Calculated properties

| formula | space group | theory | result |
|---|---|---|---|
| B4CrGd | Pbam | r2SCAN | stiffness coefficient c11 503 GPa; stiffness coefficient c12 56.7 GPa; stiffness coefficient c13 71.4 GPa; stiffness coefficient c22 501 GPa; stiffness coefficient c23 78.2 GPa; stiffness coefficient c33 383 GPa |
| Nb3Sb2V3 | Pmm2 | r2SCAN | stiffness coefficient c44 54.8 GPa; stiffness coefficient c55 75.0 GPa; stiffness coefficient c66 70.7 GPa |
| La2PtCu3Ga4 | P-4m2 | r2SCAN | stiffness coefficient c11 159 GPa; stiffness coefficient c12 48.5 GPa; stiffness coefficient c13 86.9 GPa; stiffness coefficient c33 130 GPa; stiffness coefficient c44 42.9 GPa; stiffness coefficient c66 25.5 GPa |
| Y6SbP2S3 | C2/m | r2SCAN | stiffness coefficient c11 185 GPa; stiffness coefficient c12 31.7 GPa; stiffness coefficient c13 34.7 GPa; stiffness coefficient c22 158 GPa; stiffness coefficient c23 68.6 GPa; stiffness coefficient c33 151 GPa |
| GaGeRu2 | P4/mmm | r2SCAN | stiffness coefficient c11 392 GPa; stiffness coefficient c12 142 GPa; stiffness coefficient c13 147 GPa; stiffness coefficient c33 386 GPa; stiffness coefficient c44 53.5 GPa; stiffness coefficient c66 73.2 GPa |
| PPt5Sn | P4/mmm | r2SCAN | stiffness coefficient c11 291 GPa; stiffness coefficient c12 238 GPa; stiffness coefficient c13 157 GPa; stiffness coefficient c33 306 GPa; stiffness coefficient c44 17.6 GPa; stiffness coefficient c66 121 GPa |
| AlAuCaGa | C2/m | r2SCAN | stiffness coefficient c46 -0.1 GPa |
| LaO9Ta3 | C2/m | r2SCAN | stiffness coefficient c11 353 GPa; stiffness coefficient c12 177 GPa; stiffness coefficient c13 120 GPa; stiffness coefficient c22 330 GPa; stiffness coefficient c23 145 GPa; stiffness coefficient c33 425 GPa |
| Zn2GaSiAs4 | I-42m | r2SCAN | stiffness coefficient c11 98.1 GPa; stiffness coefficient c12 56.6 GPa; stiffness coefficient c13 58.4 GPa; stiffness coefficient c33 105 GPa; stiffness coefficient c44 46.7 GPa; stiffness coefficient c66 16.0 GPa |
| ordered Sr0.5Ca0.5PdP | P-3m1 | r2SCAN | stiffness coefficient c11 168 GPa; stiffness coefficient c12 96.0 GPa; stiffness coefficient c13 41.3 GPa; stiffness coefficient c33 106 GPa; stiffness coefficient c44 32.8 GPa; stiffness coefficient c14 3.2 GPa |
| SnY5 | Cmmm | r2SCAN | stiffness coefficient c44 35.1 GPa; stiffness coefficient c55 35.6 GPa; stiffness coefficient c66 39.8 GPa |
| In2Se3TeZn | P1 | r2SCAN+rVV10 | stiffness coefficient c11 50.8 GPa; stiffness coefficient c12 31.3 GPa; stiffness coefficient c13 28.4 GPa; stiffness coefficient c22 52.0 GPa; stiffness coefficient c23 28.4 GPa; stiffness coefficient c33 52.1 GPa |
| AsCoRh | Pnma | r2SCAN | stiffness coefficient c11 237 GPa; stiffness coefficient c12 171 GPa; stiffness coefficient c13 160 GPa; stiffness coefficient c22 291 GPa; stiffness coefficient c23 160 GPa; stiffness coefficient c33 339 GPa |
| Ca2Ge2In3 | Cmmm | r2SCAN | stiffness coefficient c44 14.6 GPa; stiffness coefficient c55 30.9 GPa; stiffness coefficient c66 8.9 GPa |
| Cu2Mg11O13 | C2/m | r2SCAN | stiffness coefficient c46 -12.9 GPa |
| C3H5KO4 | P21/c | r2SCAN+rVV10 | stiffness coefficient c44 11.7 GPa; stiffness coefficient c55 10.3 GPa; stiffness coefficient c66 12.0 GPa; stiffness coefficient c15 -8.4 GPa; stiffness coefficient c25 -3.3 GPa; stiffness coefficient c35 -5.2 GPa |